Crystal & Symmetry & System & Method & Remark & Result \\
\hline
alpha-quartz silicon dioxide & No. 154 & Mg–C complex (Mg_{Si}–C_{O}), charge -1, spin 1/2, about C1 symmetry, nucleus: C with 1 O at 1.40 Å, 1 Si at 1.79 Å and 1 Mg at 2.06 Å, part of the defect and with the most spin & HSE06 & - & principal ¹³C hyperfine value (smallest in size) 13.5 MHz; principal ¹³C hyperfine value (middle in size) 18.8 MHz; principal ¹³C hyperfine value (largest in size) 222 MHz; core-polarization part of the isotropic ¹³C hyperfine coupling -77.2 MHz \\
substitutional B at a site 4.6 Å below the Mo(100) surface & - & - & RPBE on rescaled rev-vdW-DF2 geometries & the same calculation in rev-vdW-DF2 missed its lab check on pure metals & substitution energy (B taken from gaseous BH3 minus 3/2 H2, Mo returned to solid Mo) 1.47 eV \\
a-TiO2 substrate with 4.1 OH per nm² after the Ru(DMBD)(CO)3 precursor has reacted to give surface-bound Ru(DMBD)(CO)2 and free CO & - & H2 adsorbed, 1.46 nm² periodic slab model & transition-state theory on HSE06-D3(BJ)//r2SCAN+rVV10 & not checked against measurements; one patch of a glass that a learned potential made & Arrhenius activation energy of molecular desorption (250 °C) 0.19 eV; log10 of the rate constant of molecular desorption in s⁻¹ (150 °C) 11.3; log10 of the rate constant of molecular desorption in s⁻¹ (250 °C) 11.7; log10 of the rate constant of molecular desorption in s⁻¹ (350 °C) 12.0; log10 of the rate constant of molecular desorption in s⁻¹ (450 °C) 12.2 \\
a-In–Ga–Zn–O with cation ratio In:Ga:Zn = 1:1:2 & - & metal atom (of those within 4 Å) whose 1s level changes most at an O vacancy (charge +2) & HSE06 on r2SCAN geometries & such values missed their lab check; a learned potential made the glass; some sites include a lasting rearrangement of the glass & size of the quadrupole coupling C_Q of ⁶⁷Zn (mean over 9 sites where that is Zn) 50.4 MHz; size of the quadrupole coupling C_Q of ⁶⁷Zn (lowest of 9 sites where that is Zn) 39.0 MHz; size of the quadrupole coupling C_Q of ⁶⁷Zn (highest of 9 sites where that is Zn) 58.4 MHz; scatter (1σ) of the size of the quadrupole coupling C_Q of ⁶⁷Zn (over 9 sites where that is Zn) 5.9 MHz \\
δ-tantalum mononitride & No. 225 & r2SCAN lattice parameters and atomic positions & LAK + Boltzmann transport with a constant mean free path & the same calculation in r2SCAN missed its lab check; the lattice has imaginary phonons at 295 K in one or more functionals & apparent carrier density from the size of the mean Hall coefficient at 295 K 13.7 ×10²² cm⁻³; Hall mobility at 295 K per nm of mean free path 0.983 cm²/(V s) \\
ruthenium monoaluminide (RuAl) & No. 221 & Pt dopant on a Ru site (Pt_{Ru}) & RPBE + defect scattering theory & not checked against measurements & residual resistivity in the dilute limit 1.39 μΩ cm per at.% \\
non-polar orthorhombic (Pbcn) HfO2 with N on 3.12% of the anion sites and compensating vacancies on 1.56% of the O sites & - & Hf32O61N2 periodic cell, no epitaxial constraint, relaxed lattice & r2SCAN+rVV10 & - & volume per cation site 36.45 Å³ \\
gaseous Rh(EtCp) & - & name: (ethylcyclopentadienyl)rhodium & ωB97X-D3(BJ) & - & zero-point energy 3.815 eV \\